Calculated properties

A C atom (in C6H15NSi; bonded to 3 H and C; one of 4 alike) of reacted SiH3(NiPr2) (split into C6H15NSi (on Co) and 2 × H (on Co)) on pristine cobalt (0001) substrate (coverage 1.19 × 10¹⁴ cm⁻²) was studied in RPBE ΔSCF on r²SCAN+rVV10 geometries (remark: its lab check passed, but had no case like this; other products may be lower; the hole is probably overscreened in this small cell; a charge-transfer final state, so the main line may lie higher), where its core-level C 1s binding energy (from the Fermi level, calibrated to one measured line) equals 285.33 eV. Within HSE06-D3(BJ)//r²SCAN+rVV10, the reaction H* + H* → H2(g) (recombinative desorption) at neighbouring atoms of two dimers in one row (Si-H and Si-H) on otherwise uncovered Si(001)-2×1 surface, one Ga atom buried just below the reacting site (cell cross-section 2.36 nm² parallel to the surface) (remark: not checked against measurements; a bare dimer is flat rather than buckled in some state; includes a rearrangement after desorption; other bonds change too) is found to have a desorption energy of the gaseous product of -0.18 eV. the Σ17 (410)[001] symmetric tilt grain boundary in rutile TiO2 was studied in hybrid DFT (HSE06) (remark: not checked against measurements; may depend on the cell's size), where its grain boundary energy equals 1.057 J/m². Within optB88-vdW//r²SCAN+rVV10, the reaction butanal → C4H8O(CH3)* (in which the surface's Si-C bond parts, with what it took from the surface in brackets) on methylated amorphous SiO2 (a model of SiOCH), with 2.8 Si-CH3 and 1.4 OH per nm² (1.45 nm² cell) (remark: r2SCAN+rVV10 missed its lab check on barriers; one patch of a glass that a learned potential made; the slab may have a lower form) is found to have an activation barrier (from the adsorbed state) of 2.83 eV and a transition-state energy (relative to the separated reactants) of 1.82 eV. Within RPBE, TaN (Fm-3m) (pure shear stress on the (001) plane in the [110] direction) (remark: the same calculation in r2SCAN missed its lab check; in r2SCAN the structure is unstable, or nearly so, even before it's strained; another distortion may set in much earlier; earlier instabilities weren't tested) is found to have an ideal shear strength (first peak of the true stress) of 23.1 GPa. an O vacancy with added SH near the interface of amorphous Al2O3 on amorphous InGaZnO4 (a-Al2O3 side of interface 1, d = 0.6 Å) was studied in HISS (remark: one site in one model; a lower structure may be missing; the passivant doesn't stay bonded at the defect; not checked against measurements), where its binding energy (positive if bound) relative to a free SH radical (charge +2 before and after) equals -0.84 eV and its binding energy (positive if bound) relative to a free SH radical (Fermi level at mid-gap of amorphous InGaZnO4) equals 0.42 eV. An O atom (bonded to 1 In and 2 Zn at 1.85 to 2.07 Å) in underdense amorphous InGaZnO4 of density 4.75 g/cm³ (defect-free, melt-quenched sample 3) was studied in r²SCAN with semicore states (remark: such values missed their lab check; a learned potential made the glass), where its quadrupole coupling C_Q of ¹⁷O equals 4.86 MHz. Within HSE06 on r²SCAN geometries, an In atom (bonded to 6 O at 2.08 to 2.53 Å) in amorphous indium gallium zinc oxide with an atomic ratio of In:Ga:Zn = 3:1:1 (defect-free, melt-quenched sample 4) (remark: such values missed their lab check, which had only other elements; a learned potential made the glass) is found to have a quadrupole coupling C_Q of ¹¹⁵In of -284 MHz. solid Ga(C2H6Se)Cl3 (C2H6Se has SMILES C[Se]C) (molecular crystal, space group Pbcm, 4 formula units per primitive cell) was studied in r²SCAN+rVV10//rev-vdW-DF2 (remark: the same calculation in rev-vdW-DF2 missed its lab check on differences between like compounds), where its static sublimation energy (no vibrations) equals 105.8 kJ/mol and its sublimation enthalpy at 298 K equals 100.2 kJ/mol. the second transition state in the aqueous cleavage of the Si-H bond of Si(OSiH3)(SiH3)(OH)-H (a cluster model of silicon with oxygen) by water (3 further explicit waters, in pure water, associative path; at this point: Si-H breaks and H transfer) was studied in ωB97M-V/SMD//B3LYP-D4, where its Si-H Wiberg bond order (bond to the leaving group) equals 0.38, its intrinsic atomic orbital charge on the central Si equals 1.40 e and its intrinsic atomic orbital charge on the leaving H equals -0.29 e. An O atom (of a hydroxyl; neighbours Zn at 1.99 Å (which has 4 O), In at 2.23 Å (6 O), In at 2.35 Å (7 O); H at 0.969 Å; 0.97 Å from the defect) at interstitial H (charge -1; as a hydroxyl; nearest metals Zn at 2.3 Å, In at 2.6 Å, In at 2.7 Å, In at 3.0 Å and In at 3.0 Å) in amorphous indium gallium zinc oxide with an atomic ratio of In:Ga:Zn = 2:1:1 was studied in HSE06 on r²SCAN geometries (remark: such values missed their lab check; a learned potential made the glass; it may ionize in a larger cell; metals trap two of the electrons, and in HSE06 such forms are almost never as stable as charge +1), where its quadrupole coupling C_Q of ¹⁷O equals -6.88 MHz and its field-gradient asymmetry η equals 0.44. Within harmonic transition-state theory on optB88-vdW//rev-vdW-DF2, the splitting of surface-bound HCl into chlorine and hydrogen adatoms on the (111) face of iridium precovered with 5.8 oxygen atoms per square nanometer (1.03 nm² of surface per periodic cell) (remark: the same calculation in rev-vdW-DF2 missed its lab check on clean surfaces' barriers; any barrier to entering the layer is left out) is found to have a log10 of the reaction probability per collision from the gas (300 °C, if the layer doesn't block it) of -0.1. Within HISS + one-dimensional multiphonon theory with HSE06 coupling, a Hg-on-Si substitution in zinc blende SiGe (F-43m) (ordered compound, not a random alloy, M_tot(q = -1) = 1 μB, M_tot(q = -2) = 0 μB) (remark: other routes probably dominate; such values missed their lab check badly, and real capture can be far faster) is found to have a direct multiphonon capture cross-section at 300 K (electron capture at charge -1) of 1.4e-21 cm². Within DFT (r2SCAN), Rh on Zr's site in ZrO2 (P42/nmc) is found to have a Bader charge of the Rh atom (defect charge +4) of 2.07 e, a Bader charge of the Rh atom (defect charge +3) of 1.93 e, a Bader charge of the Rh atom (defect charge +2) of 1.73 e, a Bader charge of the Rh atom (defect charge +1) of 1.89 e, a Bader charge of the Rh atom (defect charge 0) of 1.68 e and a Bader charge of the Rh atom (defect charge -1) of 1.40 e. An In atom (neighbours O at 2.10, 2.15, 2.16, 2.20, 2.25 and 2.46 Å; nearest metal In at 3.13 Å; 5.1 Å from the defect) at an O vacancy (charge +1; the missing O was bonded to 2 In and 1 Ga; nearest metals In at 1.8 Å, In at 2.1 Å, Ga at 2.6 Å, Ga at 3.2 Å and Ga at 3.4 Å) in non-crystalline In-Ga oxide of metal composition In:Ga = 2:1 was studied in LAK on r²SCAN geometries (remark: a learned potential made the glass; this form is never the stable one in HSE06), where its net s spin on the atom (in its PAW sphere) equals 0.005 electrons, its net p spin on the atom (in its PAW sphere) equals 0.004 electrons and its net d spin on the atom (in its PAW sphere) equals 0.001 electrons. Within transition-state theory on optB88-vdW//r²SCAN+rVV10, the reaction MoCp2H2 → MoH(C5H5)2* + H* (MoCp2H2 = bis(cyclopentadienyl)dihydridomolybdenum) at a full inhibitor layer of acetylacetone (enol) (bound by Hacac → C5H7O2* + ½ H2; 2.7 per nm²) on clean (110) surface of tungsten (1.48 nm² periodic slab, gas held at 10 Pa) (remark: not checked against measurements; a higher saddle may lie on the way; assumes that the H is carried off; from a constrained structure, not a true saddle; other bonds change too; the inhibitors move aside, over an unknown barrier; the top may be a constrained point on the way into the layer; with estimated vibrations) is found to have a log10 of the net rate per site in s⁻¹, ignoring competing reactions (150 °C) of -31.0, a log10 of the net rate per site in s⁻¹, ignoring competing reactions (250 °C) of -25.3 and a log10 of the net rate per site in s⁻¹, ignoring competing reactions (350 °C) of -21.4. the Ruddlesden-Popper phase Ca4Sn3O10 (stress-free P21/c crystal, undistorted RP cell directions, a no longer than b) was studied in DFT (PBEsol) (remark: not checked against measurements; the Ruddlesden-Popper cell can't hold tilts that may lower it), where its mean bond angle at the anions that join octahedra equals 145.6 degrees and its largest deviation of a cell angle from 90° equals 1.8 degrees. A F-on-As substitution in zinc blende GaAs (energetically preferred configuration in each charge state) was studied in hybrid DFT (HSE06), where its relaxation volume (charge 0) equals -12.7 Å³, its slope of the formation energy with tensile biaxial strain in the (001) plane (charge 0, minimum over orientations) equals -5 meV/%, its slope of the formation energy with tensile biaxial strain in the (001) plane (charge 0, maximum over orientations) equals 206 meV/%, its slope of the formation energy with tensile strain under uniaxial stress along [110] (charge 0, minimum over orientations) equals -2 meV/% and its slope of the formation energy with tensile strain under uniaxial stress along [110] (charge 0, maximum over orientations) equals 128 meV/%. Within r²SCAN ΔSCF on HSE06 geometries, a Si atom (bonded to 4 O at 1.60 to 1.63 Å; 3.1 Å from the defect's centre; 1.4 Å into the amorphous SiO2 from the interface) at interstitial H (charge -1; 3.3 Å into the amorphous SiO2 from the interface) in a stack of SiO2/Si0.75Ge0.25(001) strained to Si (remark: atoms' shifts narrowly missed their lab check; one small model of the interface; the alloy is an ordered stand-in; a bond of the stack has broken; the frozen core made Si's shifts 12% too large in test molecules) is found to have a core-level Si 2p binding-energy shift (relative to the same atom without the defect) of -0.31 eV. Within ωB97M-V with measured sublimation enthalpies and rev-vdW-DF2's formation energy of the solid, the reaction 3 Rh(acac)3(g) + 8 SiH3Cl(g) → Rh3Si4(s) + 9 CH3CCH(g) + 4 SiCl2(g) + 63/8 CH2CO(g) + 9/4 CO2(g) + 12 H2(g) + 45/8 H2O(g) (acac: acetylacetonate) (remark: this method missed its lab check) is found to have a reaction enthalpy at 298 K of 23.35 eV. the reaction RuH2(PF3)2⁺(g, rearranged) → RuH(PF3)2(g) + H⁺(g) was studied in ωB97M-V//ωB97X-D3(BJ) (remark: not checked against measurements), where its dissociation energy at 0 K equals 8.28 eV. the reaction CN* → C* + N* on N/Ti-terminated TiN(100) was studied in optB88-vdW//rev-vdW-DF2 (remark: not checked against measurements), where its reaction energy (each species adsorbed separately) equals 2.86 eV. Within hybrid DFT (HSE06), vacant O site near the boundary between SiO2 and GaN(1-100) (layer: amorphous SiO2, distance from interface 2: 3.5 Å, bonded atoms: 2 Si) (remark: one site in one model; this method missed its lab check) is found to have a transition level above valence band of GaN (+2/0) of 2.09 eV, a transition level below conduction band of GaN (+2/0) of 1.12 eV, a transition level above valence band of amorphous SiO2 (+2/0) of 3.25 eV and a transition level below conduction band of amorphous SiO2 (+2/0) of 4.23 eV. the reaction Ru(chd)(CO)2* → Ru(chd)(CO)* + CO* on Ru(10-11) (chd: 1,3-cyclohexadiene) was studied in RPBE//rev-vdW-DF2 (remark: no saddle was found on the path), where its energy of the proposed path's top above the adsorbed reactant equals 0.14 eV. The etch reaction ScF3(s) + 2 PMe3(g) → ScF3(PMe3)2(g) of ScF3 bulk (Pm-3m) was studied in HSE06-D3(BJ)//r²SCAN+rVV10 (remark: only r2SCAN+rVV10 has a lab check's verdict), where its overall reaction energy per atom removed equals 1.46 eV. the bond-breaking step N2H4* → NH2NH* + hydrogen adatom on rhodium (111) with a preadsorbed CH2CHCH2 density of 2.0 nm⁻² (1.01 nm² of surface per periodic cell) was studied in harmonic transition-state theory on r²SCAN+rVV10//rev-vdW-DF2 (remark: the same calculation in rev-vdW-DF2 missed its lab check on clean surfaces' barriers; the slab's lower magnetic state isn't used), where its log10 of the forward rate constant in s⁻¹ (200 °C) equals 6.5, its log10 of the forward rate constant in s⁻¹ (300 °C) equals 7.5, its log10 of the forward rate constant in s⁻¹ (400 °C) equals 8.1 and its log10 of the backward rate constant in s⁻¹ (300 °C, per site at unit coverages) equals 2.5. A Na-on-Ca substitution in CaF2 (Fm-3m) was studied in DD-RSH-CAM (remark: a lower state may be missing; this method missed its lab check on levels), where its zero phonon line (electron capture at charge 0) equals 9.47 eV, its relaxation energy (electron capture at charge 0) equals 3.92 eV, its mean phonon energy (electron capture at charge 0) equals 60 meV, its lower bound on the Huang Rhys factor (electron capture at charge 0) equals 65.7, its classical barrier to nonradiative capture (electron capture at charge 0) equals 1.96 eV and its emission peak if radiative (electron capture at charge 0) equals 5.55 eV. t-Hf0.5Zr0.5O2:Sc (P42/nmc) with 6.25% Sc on the cation sublattice and 1.56% charge-compensating V_O on the O sublattice (in-plane cell vectors of the polar phase's (001) plane scaled by -1% biaxial strain, own orientation of lowest energy, one special quasi-random Hf15Zr15Sc2O63 cell) was studied in DFT-LDA (remark: not checked against measurements), where its mean optical permittivity equals 5.36. H at an interstitial site neighboring a vacancy on the Hf sublattice in hafnon (HfSiO4) (charge -1, C1 symmetry, local vibrational mode: the highest of 3 found about its light atoms, mainly a stretch of O-H) was studied in PBEsol at r²SCAN's lattice (remark: further local modes may be missing), where its harmonic wavenumber equals 3308 cm-1. Within r²SCAN on HSE06 geometries, an O interstitial neighboring a C-on-Al substitution in α-Al2O3 (R-3c) (charge 0, spin 1/2, about C1 symmetry, nucleus: Al with 6 O at 1.82 to 2.05 Å, 1.82 Å from the atom with the most spin) (remark: this charge is never the stable one; the isotropic part lacks core polarization) is found to have an isotropic ²⁷Al hyperfine coupling a of -15.4 MHz and an axial ²⁷Al hyperfine coupling b (A∥ = a + 2b) of 0.81 MHz. Within PBEsol ΔSCF on r²SCAN+rVV10 geometries, an Al atom (bonded to 2 C and Cl, and to 3 Mo of the surface) of intact adsorbed AlMe2Cl on bare Mo(110) (coverage 0.89 per nm²) (remark: its lab check passed, but had no case like this; its calibration, in a metal, may not carry over; at best metastable, as a reacted form is lower) is found to have a core-level Al 2p3/2 binding energy (from the Fermi level, calibrated to one measured line) of 72.75 eV. Within RPBE + Boltzmann transport, Li2RhAl (F-43m) (remark: the same calculation in r2SCAN missed its lab check) is found to have an electron mean free path at 295 K, as ρλ over the phonon-limited resistivity of 13.1 nm and a current-weighted electron mean free path at 295 K of 13.6 nm.